Calculated properties

Task: estimate the HSE result for the point defect As_{Al} in sapphire (Al2O3) (net magnetization 1 μB (q = -3), 0 μB (q = -4), metastable geometry for q = -3) (remark: one charge is never the lowest (negative U); an unsure charge correction; the carrier changes its orbital on the way; such barriers missed their lab check, and real ones can be far lower).
Answer: classical capture barrier from the configuration-coordinate curves (electron capture at charge -3) 0.04 eV and Marcus capture barrier (electron capture at charge -3) 0.01 eV

Task: estimate the HISS result for the (F_{O}–Hf_{Si}) defect complex in alpha-quartz SiO2 (net magnetization 1 μB (q = 0), 0 μB (q = -1), metastable geometry for q = -1) (remark: it has rearranged away from the named sites; one charge is never the lowest (negative U); one vibration describes it poorly; such barriers missed their lab check, and real ones can be far lower).
Answer: classical capture barrier from the configuration-coordinate curves (electron capture at charge 0) 0.34 eV, Marcus capture barrier (electron capture at charge 0) 0.31 eV and Marcus capture barrier (hole capture at charge -1) 1.32 eV

Task: estimate the HISS result for the point defect Au_{In} in bixbyite In2O3 (space group Ia-3) (6-coordinate In site, mean In–O bond length 2.18 Å, spin-only moments 1 μB (charge +1) and 0 μB (charge 0), charge 0 in a higher-lying local minimum) (remark: one charge is never the lowest (negative U); such barriers missed their lab check, and real ones can be far lower).
Answer: classical capture barrier from the configuration-coordinate curves (electron capture at charge +1) 0.01 eV and Marcus capture barrier (electron capture at charge +1) 0.03 eV

Task: estimate the DD-r2SCAN result for the point defect Sn_{Hf} in zircon-type HfSiO4 (μ_tot(q = +1) = 1 μB, μ_tot(q = 0) = 0 μB) (remark: from an extrapolated curve; such barriers missed their lab check, and real ones can be far lower).
Answer: classical capture barrier from the configuration-coordinate curves (hole capture at charge 0) 0.10 eV and Marcus capture barrier (hole capture at charge 0) 0.11 eV

Q: What does DD-r2SCAN give for the (Ti_{Hf}–N_{i}) defect complex in monoclinic HfO2 (net magnetization 0 μB (q = +1), 1 μB (q = 0), metastable geometry for q = +1) (remark: a lower electronic state was found; one charge is never the lowest (negative U); such barriers missed their lab check, and real ones can be far lower)?
A: The classical capture barrier from the configuration-coordinate curves (electron capture at charge +1) is 2.46 eV and the Marcus capture barrier (electron capture at charge +1) is 1.98 eV.

Q: What does DD-r2SCAN give for the (C_{i}–C_{i}) defect complex in 4H-SiC (μ_tot(q = +1) = 1 μB, μ_tot(q = 0) = 0 μB) (remark: such barriers missed their lab check, and real ones can be far lower)?
A: The classical capture barrier from the configuration-coordinate curves (electron capture at charge +1) is 2.11 eV, the Marcus capture barrier (electron capture at charge +1) is 2.31 eV, the classical capture barrier from the configuration-coordinate curves (hole capture at charge 0) is 0.15 eV and the Marcus capture barrier (hole capture at charge 0) is 0.09 eV.

Q: What does HSE give for the (V_{O}–V_{Zr}) defect complex in ordered Hf0.5Zr0.5O2 (space group Pc) (2Hf+1Zr-coordinated O site (mean 2.11 Å), net spin polarization 0 μB in the +2 charge state and 1 μB in the +1 charge state, +2 state taken in its metastable configuration) (remark: a lower electronic state was found; one charge would lose its carrier to a band; one vibration describes it poorly; the host also self-traps holes; such barriers missed their lab check, and real ones can be far lower)?
A: The classical capture barrier from the configuration-coordinate curves (hole capture at charge +1) is 0.49 eV and the Marcus capture barrier (hole capture at charge +1) is 0.41 eV.

Task: estimate the HSE result for the point defect O_{i} in B1 MgO (μ_tot(q = -1) = 1 μB, μ_tot(q = -2) = 0 μB) (remark: one charge is never the lowest (negative U); the carrier changes its orbital on the way; one vibration describes it poorly; such barriers missed their lab check, and real ones can be far lower).
Answer: classical capture barrier from the configuration-coordinate curves (electron capture at charge -1) 0.14 eV, Marcus capture barrier (electron capture at charge -1) 0.06 eV and Marcus capture barrier (hole capture at charge -2) 0.48 eV

Task: estimate the HSE result for the point defect Sb_{Y} in bixbyite Y2O3 (Y site with O coordination number 6 and average bond distance 2.28 Å, supercell moment 1 μB for charge -3, 0 μB for charge -4) (remark: it has rearranged away from the named sites; one charge is never the lowest (negative U); the same atoms are lower as another defect; such barriers missed their lab check, and real ones can be far lower).
Answer: classical capture barrier from the configuration-coordinate curves (electron capture at charge -3) 0.04 eV and Marcus capture barrier (electron capture at charge -3) 0.04 eV

Q: What does DD-r2SCAN give for the point defect Ni_{Ti} in anatase (TiO2) (μ_tot(q = 0) = 0 μB, μ_tot(q = -1) = 1 μB) (remark: the same atoms are lower as another defect; from an extrapolated curve; such barriers missed their lab check, and real ones can be far lower)?
A: The classical capture barrier from the configuration-coordinate curves (electron capture at charge 0) is 0.77 eV.

Task: estimate the DD-r2SCAN result for the point defect Rh_{Ga} in 3C-GaP (net magnetization 2 μB (q = 0), 3 μB (q = -1), metastable geometry for q = 0) (remark: from an extrapolated curve; such barriers missed their lab check, and real ones can be far lower).
Answer: classical capture barrier from the configuration-coordinate curves (electron capture at charge 0) 2.32 eV and classical capture barrier from the configuration-coordinate curves (hole capture at charge -1) 1.02 eV

Q: What does HSE give for Al on Ga's site next to a vacancy of Zn in InGaZnO4 (space group P2/m) (with its cations ordered, net spin 1 μB at charge +1 and 0 μB at charge 0) (remark: one charge is never the lowest (negative U); the carrier changes its orbital on the way; from an extrapolated curve; such barriers missed their lab check, and real ones can be far lower)?
A: The classical capture barrier from the configuration-coordinate curves (hole capture at charge 0) is 0.00 eV.

Q: What does HISS give for the (Al_{Si}–C_{i}) defect complex in diamond cubic Si (space group Fd-3m) (net magnetization 1 μB (q = 0), 0 μB (q = -1), metastable geometry for q = -1) (remark: such barriers missed their lab check, and real ones can be far lower)?
A: The classical capture barrier from the configuration-coordinate curves (electron capture at charge 0) is 0.02 eV, the Marcus capture barrier (electron capture at charge 0) is 0.02 eV and the Marcus capture barrier (hole capture at charge -1) is 2.23 eV.

Q: What does HSE give for the (Ga_{As}–H_{i}) defect complex in cubic GaAs (μ_tot(q = 0) = 1 μB, μ_tot(q = -1) = 0 μB) (remark: such barriers missed their lab check, and real ones can be far lower)?
A: The classical capture barrier from the configuration-coordinate curves (electron capture at charge 0) is 0.28 eV, the Marcus capture barrier (electron capture at charge 0) is 0.48 eV and the Marcus capture barrier (hole capture at charge -1) is 0.06 eV.

Task: estimate the HSE result for the point defect As_{Ga} in β-Ga2O3 (Ga site with O coordination number 4 and average bond distance 1.84 Å, supercell moment 0 μB for charge +2, 1 μB for charge +1) (remark: one charge is never the lowest (negative U); the host also self-traps holes; such barriers missed their lab check, and real ones can be far lower).
Answer: classical capture barrier from the configuration-coordinate curves (hole capture at charge +1) 0.40 eV

Task: estimate the HSE result for the point defect B_{Ge} in hexagonal GeO2 (net magnetization 2 μB (q = +1), 1 μB (q = 0), metastable geometry for q = 0) (remark: the same atoms are lower as another defect; the carrier changes its orbital on the way; from an extrapolated curve; such barriers missed their lab check, and real ones can be far lower).
Answer: classical capture barrier from the configuration-coordinate curves (hole capture at charge 0) 0.06 eV